DFT results

When MgGa$_{2}$SiP$_{4}$ (Pmn2$_{1}$) is calculated with G0W0 from r²SCAN, the calculated smallest vertical QP gap minus fundamental QP gap (G₀W₀ without e–h interaction) is 0.00 eV.

When LuAP (LuAlO$_{3}$) is calculated with G0W0 from r²SCAN, the calculated smallest vertical QP gap minus fundamental QP gap (G₀W₀ without e–h interaction) is 0.00 eV.

We ran G0W0 from r²SCAN on RbPb$_{2}$I$_{4}$Br (I4/mcm) and found that its calculated smallest vertical QP gap minus fundamental QP gap (G₀W₀ without e–h interaction) is 0.06 eV.

We ran G0W0 from r²SCAN on H$_{2}$SiCO (Pnma) and found that its calculated smallest vertical QP gap minus fundamental QP gap (G₀W₀ without e–h interaction) is 0.00 eV.